{"formula": "Pb3 S2 Sn3 Te4", "sg": "Pm", "case": "+1% [100] uniaxial strain, lateral dimensions fixed", "xc": "N12", "E_strained − E_unstrained [meV per atom]": 0.382, "axial stress under uniaxial loading (tensile positive) [GPa]": 0.524}
{"formula": "Ba6 S1 Se3 Te2", "sg": "C2/m", "case": "under biaxial strain of -2.4% in the (100) plane, other dimensions fixed", "xc": "PET-OMat-S+D3(BJ) (machine-learned potential)", "E_strained − E_unstrained [meV per atom]": 14.62, "avg. in-plane stress (+ = tension) [GPa]": -2.786}
{"formula": "bronze-phase titanium dioxide", "case": "+4.5% [001]/[010] shear strain", "xc": "r2SCAN", "E_strained − E_unstrained [meV per atom]": 4.767, "σ_shear [GPa]": 2.848}
{"formula": "Al1 As1 Ga1 P1", "sg": "Pmm2", "case": "-2% equibiaxial strain in (001)", "xc": "LDA", "E_strained − E_unstrained [meV per atom]": 6.969, "avg. in-plane stress (+ = tension) [GPa]": -2.684}
{"formula": "La1 Nd2 O1 Sn1", "sg": "P4/mmm", "case": "under biaxial strain of +2% in the (001) plane, other dimensions fixed", "xc": "PET-OMat-S (machine-learned potential)", "E_strained − E_unstrained [meV per atom]": 9.647, "avg. in-plane stress (+ = tension) [GPa]": 2.883}
{"formula": "Co4 Ga5 Rh1", "sg": "P4/mmm", "case": "-1% uniaxial deformation along [001]", "xc": "r2SCAN", "remark": "doubtful", "E_strained − E_unstrained [meV per atom]": 0.278, "axial stress under uniaxial loading (tensile positive) [GPa]": -0.766}
{"formula": "Ba2 O6 Sn1 Ti1", "sg": "Fm-3m", "case": "-3% uniaxial deformation along [110]", "xc": "r2SCAN", "E_strained − E_unstrained [meV per atom]": 11.13, "axial stress under uniaxial loading (tensile positive) [GPa]": -8.673}
{"formula": "Al6 Cu1 Ni2 Pt3", "sg": "Cmmm", "case": "under biaxial strain of -2.25% in the (001) plane, other dimensions fixed", "xc": "PET-OMat-S (machine-learned potential)", "E_strained − E_unstrained [meV per atom]": 15.08, "avg. in-plane stress (+ = tension) [GPa]": -8.278}